Calculated properties

non-crystalline In-Ga oxide of metal composition In:Ga = 1:5, Ga atom (bonded to 4 O; 2.87 Å from the defect) at an O vacancy holding one H (charge +1; as H on metal; the missing O was bonded to 1 In and 2 Ga; nearest metals Ga at 1.6 Å, In at 2.3 Å, Ga at 2.7 Å, Ga at 2.9 Å and Ga at 3.2 Å); LAK on r2SCAN geometries (remark: such values missed their lab check; a learned potential made the glass; includes a lasting rearrangement of the glass); quadrupole interaction constant C_Q of the ⁷¹Ga nucleus 25.6 MHz
Hf(Zr) substitutional point defect at the 180° domain wall with (010) wall plane in FE orthorhombic Pca2_1 ZrO₂, same tetragonal distortion in both domains, no polar-layer offset, q = 0, defect at nonpolar parent coordinates (0, 0, 0), 54 Å² of DW per defect, DW motion without O leaving its cation tetrahedron; LDA on r2SCAN+rVV10 geometries (remark: not checked against measurements; may be far too low, as this method favours a form midway through the step); Eb (wall step through the defect, easier direction) 0.156 eV; activation energy for the domain wall to step through the defect (harder direction) 0.199 eV; Eb of the pristine domain wall (same wall area) 0.174 eV
amorphous In-Ga-Zn oxide (In:Ga:Zn = 10:1:1), O atom (bonded to 3 In and 1 Zn at 2.03 to 2.37 Å), defect-free, quenched sample 5; r2SCAN meta-GGA (remark: such values missed their lab check; a learned potential made the glass); ¹⁷O QCC (C_Q) 2.44 MHz; electric field gradient asymmetry parameter 0.36
diamond cubic silicon (Fd-3m), pair made of a substitutional B dopant and a substitutional S dopant (B_{Si}–S_{Si}), most stable geometry for each charge state; r2SCAN meta-GGA; algebraically smallest eigenvalue of Pij, the elastic dipole tensor, in the 0 charge state (positive if the crystal expands) -11.9 eV; intermediate eigenvalue of the elastic dipole tensor in charge state 0 (positive for lattice expansion) -11.9 eV; elastic dipole tensor, max. principal value (q = 0, > 0 for expansion) 1.0 eV